Calculated properties

Within DFT-PBEsol, a slab cut parallel to the (001) plane of HfO2 (about 8 Å thick, with silicon in place of the outermost hafnium) is found to have an electron affinity of 3.90 eV. A two-dimensional crystal of TiAsI in P3m1, trigonal (1 monolayer) was studied in LDA+SOC (remark: doubtful), where its electron affinity equals 4.97 eV. Within DFT-PBEsol, the (11-20) surface plane of InGaAlAs3 in P3m1, trigonal (4.1 Å thick) is found to have an electron affinity of 3.71 eV. Within r2SCAN+rVV10, a two-dimensional crystal of BiSbTe3 in R3m, rhombohedral (3-layer slab) (remark: doubtful) is found to have an electron affinity of 4.45 eV. Within revTPSS, the (100) surface plane of InAl2PAs2 in I-4m2, tetragonal (10.1 Å thick) is found to have an electron affinity of 4.54 eV. Within DFT-r2SCAN, the (100) surface plane of Al5P4As in Imm2, orthorhombic (5.8 Å thick) is found to have an electron affinity of 5.05 eV. The (11-20) surface plane of MgZn2O3 in P3m1, trigonal (9.7 Å thick) was studied in HSE06@PBE, where its electron affinity equals 3.79 eV. The (10-10) surface plane of cinnabar-type HgSe in P3121, trigonal (6.1 Å thick) was studied in DFT-PBE, where its electron affinity equals 4.44 eV. A two-dimensional crystal of InGaSe2 in R3m, rhombohedral (1 monolayer) was studied in DFT-HSE06 (remark: doubtful), where its electron affinity equals 4.05 eV. The (110) surface plane of rocksalt ScN (9.5 Å thick) was studied in PBE+rVV10L, where its electron affinity equals 3.03 eV. Within DFT-PBEsol, V_W^{0} in a sheet of WS2 (36-site supercell) is found to have an electron affinity of 5.45 eV. The (010) surface plane of SrSO3 in P21/m, monoclinic (10.5 Å thick) was studied in DFT-PBEsol, where its electron affinity equals 2.00 eV. The (100) surface of In2GaNAs2 in Imm2 (5.9 Å film) was studied in DFT-r2SCAN, where its electron affinity equals 4.18 eV. The (010) surface plane of SnSiO4 in Cmmm, orthorhombic (13.0 Å thick) was studied in DFT-PBEsol, where its electron affinity equals 5.95 eV. The (010) surface plane of orthorhombic Cd2SnO4 (5.1 Å thick) was studied in PBE+D3, where its electron affinity equals 4.72 eV. The (11-20) surface plane of Ga2O3 in R-3, rhombohedral (5.1 Å thick) was studied in DFT-PBE, where its electron affinity equals 5.05 eV. Experimentally, Ga2O3 (C2/m) has an electron affinity of 4 eV. A two-dimensional crystal of 3R-MoSe2 (1 monolayer) was studied in HSE06@PBE, where its electron affinity equals 3.34 eV. The (100) surface plane of CaMnO3 in Pnma, orthorhombic (7.9 Å thick) was studied in LAK (remark: not the ground state), where its electron affinity equals 5.72 eV. A sheet of ScBiSb2Te6 was studied in DFT (LDA) (remark: doubtful), where its electron affinity equals 4.83 eV. Within DFT-PBEsol, the (100) surface plane of KAgTe in P4/nmm, tetragonal (9.4 Å thick) is found to have an electron affinity of 2.64 eV. Within DFT-PBE, the (11-20) surface plane of SnGe2 in P3m1, trigonal (8.5 Å layer with hydrogen surface passivation) is found to have an electron affinity of 3.70 eV. The (010) surface plane of Mg3ZnO4 in C2/m, monoclinic (7.5 Å thick) was studied in PBEsol+D3(BJ), where its electron affinity equals 2.91 eV. A two-dimensional crystal of CuTe2Cl in P21/c, monoclinic (3-layer slab) was studied in DFT (LDA), where its electron affinity equals 4.70 eV. Within r2SCAN+D3(BJ), a two-dimensional crystal of tetragonal SnO (1 monolayer) is found to have an electron affinity of 2.34 eV. Experiment gives SnO (P4/nmm) an electron affinity of 3.8 eV (printed film about 4 nm thick, UPS). A two-dimensional crystal of BiSbS3 in R3m, rhombohedral (2-layer slab) was studied in HSE06@PBE (remark: doubtful), where its electron affinity equals 5.01 eV. Within HSE06@PBE, a two-dimensional crystal of HfSSe in P3m1, trigonal (5-layer slab) is found to have an electron affinity of 4.72 eV. A slab cut parallel to the (11-20) plane of Al4C2Si (ca. 7 Å thick, in the ordered crystal's own setting) was studied in DFT-PBEsol, where its electron affinity equals 3.86 eV. A sheet of Ge2SSe in P21/m (1 layer) was studied in DFT (LDA), where its electron affinity equals 3.66 eV. Within DFT-PBE, the (010) surface plane of In3NPAs in Cm, monoclinic (8.1 Å thick) is found to have an electron affinity of 4.32 eV. The (010) surface plane of CaV2O6 in C2/m, monoclinic (3.7 Å thick) was studied in DFT-PBE, where its electron affinity equals 4.69 eV. The (110) surface of zinc-blende GaSb in F-43m (8.8 Å film) was studied in DFT-PBEsol, where its electron affinity equals 3.89 eV. In experiments on the (110) surface of GaSb (F-43m), the electron affinity is 4.06 eV (single crystal, (110) face, photoelectric threshold minus gap). Within r2SCAN+rVV10, a two-dimensional crystal of BiSbSeTe2 in C2/m, monoclinic (2-layer slab) is found to have an electron affinity of 4.45 eV.